Simulation summary

With MACE-MPA-0 (machine-learned potential), we obtain for Ca2CPNIBr in Pm, monoclinic a bulk modulus of 27 GPa.
Calculations on SrMnSb2 in P4/nmm (-0.75% biaxial strain in the (001) plane) with DFT-r2SCAN yield a lattice constant a of 4.373 Å, a lattice constant c of 11.76 Å, a density of 5.703 g/cm³, a mean distance to the nearest neighbour of 3.007 Å, a shortest distance from Sr to its first shell of neighbours of 3.428 Å and a longest distance from Sr to its first shell of neighbours of 3.908 Å.
Calculations on TlMgSbBr6 in P312, trigonal (at p = 2 GPa) with DFT-PBEsol yield a mean electron effective mass of 0.92 electron masses.
Calculations on ordered In0.5Ga0.5As0.5Sb0.5 in P4/mmm, tetragonal (at p = 0.5 GPa) with DFT-r2SCAN yield a density of states within about 0.2 eV of the Fermi level of 0.539 states/eV per atom and a mean Fermi velocity of 8.240 10⁵ m/s.
Calculations on ScNiNS in P4/mmm, tetragonal with DFT-r2SCAN (remark: doubtful: a missing or small moment may come from starting with too little spin, or none) yield a formation energy of -1.01 eV per atom.
Calculations on α-SrAl2O4 ((010)-plane biaxial strain: -1.5%, cell clamped out of plane) with DFT-HSE06 yield an onset of strong absorption (10 per μm) of 7.457 eV, a reflectance at 589 nm of 5.745 %, a refractive index at 589 nm of 1.631, an extinction coefficient at 589 nm of 0.000, a refractive index at 193 nm of 1.849 and an extinction coefficient at 193 nm of 0.009. As measured, unstrained SrAl2O4 (P21) has a refractive index of 1.663 (at 589 nm, greatest principal value).
With BLYP, we obtain for CoPt4Ge3 in I4/mmm, tetragonal (remark: doubtful: it includes the strain energy of another functional's geometry) a formation energy of 0.06 eV per atom.
With DFT-r2SCAN, we obtain for CdMn2SSe2 in Imm2 (on the lattice of CdZn2SSe2) a net magnetic moment of 1.67 μB per atom.
With TM, we obtain for Y2Zr6SO in Fm-3m, cubic (remark: doubtful: it includes the strain energy of another functional's geometry) a formation energy of -0.90 eV per atom.
Calculations on CaZrO3 in Amm2, orthorhombic (constrained to the PbZrO3 lattice) with DFT-HSE06 yield a calculated smallest direct gap of 5.567 eV and a median energy of the optical transitions of 10.01 eV.
Calculations on SnPt3S4Se4 in P3m1, trigonal (at p = 2 GPa) with SCAN+rVV10 yield a volume of 19.9 Å³ per atom.
Calculations on In4NAsSb2 in P3m1 with DFT-PBEsol yield a formation energy of 0.15 eV per atom.
With DFT-r2SCAN, we obtain for Hf2Fe7 in C2/m, monoclinic (applied [100]–[010] shear of +3.38%) a density of states within about 0.2 eV of the Fermi level of 0.559 states/eV per atom, a spin polarisation near the Fermi level of -16.97 %, a largest spin moment on one atom of 2.643 μB, an energy relative to the unstrained cell of 4.247 meV/atom and a shear stress of 2.930 GPa.
Calculations on ordered Mg0.5Zn0.5MoN2 in P-3m1, trigonal (-2.4% uniaxial strain parallel to [0001]) with PET-OMat-S (machine-learned potential) yield an energy relative to the unstrained cell of 10.10 meV/atom and a uniaxial stress, positive in tension of -13.69 GPa.
With PET-OMat-S (machine-learned potential), we obtain for Cu3Pb in Pmmn, orthorhombic a formation energy of 0.16 eV per atom.
Calculations on NaHCl2 in Pnnm (+4.5% uniaxial strain along [010], other dimensions held) with GW (G0W0@PBEsol) yield a calculated band gap of 8.19 eV.
With DFT-r2SCAN, we obtain for RbNa2Bi in Pmmn, orthorhombic an elastic Debye temperature of 133.2 K.
With DFT-PBEsol, we obtain for Cr2AgN in Pmmn, orthorhombic (remark: not the ground state) a lowest optical phonon at the zone centre (negative if imaginary) of 87.03 cm⁻¹.
With r²SCAN+D4, we obtain for C6H2B2Cl2Se4 in P-1, triclinic (at p = 2 GPa) a calculated smallest direct gap of 3.036 eV.
With PET-OMat-S (machine-learned potential), we obtain for Cr2HgN in Pmmn, orthorhombic (remark: without LO-TO splitting) a highest zone-center phonon frequency of 550 cm⁻¹.
Calculations on NaAlSe2 in I-42d, tetragonal (+1.6% uniaxial strain parallel to [110]) with DD-PBE0 yield a calculated smallest direct gap of 4.215 eV.
With r²SCAN+D3(BJ), we obtain for C22H8NiO6S12 in P21/c (at 1.5 GPa) a longest distance from C to its first shell of neighbours of 1.457 Å and a change in volume of -7.657 %.
Calculations on Fe6Pt5Ni in Immm, orthorhombic ((100)-plane biaxial strain: +1%) with DFT-PBEsol yield a density of states within about 0.4 eV of the Fermi level of 0.780 states/eV per atom, a spin polarisation near the Fermi level of -28.58 %, a largest spin moment on one atom of 2.866 μB, an energy relative to the unstrained cell of 2.068 meV/atom and a mean in-plane stress, positive in tension of 2.464 GPa.
Calculations on NbTa2Fe3 in P4/mmm, tetragonal with PET-OMat-S (machine-learned potential) yield a shear modulus (Hill average) of 52.81 GPa, a Young's modulus (Hill average) of 145.5 GPa, an elastic constant C11 of 265.6 GPa, an elastic constant C12 of 165.0 GPa, an elastic constant C13 of 164.4 GPa and an elastic constant C33 of 267.9 GPa.